First-principles data

When the complex formed by Si-site Hf and Si-site P in β-Si₃N₄ (defect charge -3, C1 point symmetry) is calculated with r2SCAN (remark: further local modes may be missing), the average distance between the defect P atom and 2 neighboring N atoms is 1.841 Å and the net spin magnetic moment is 0 Bohr magnetons.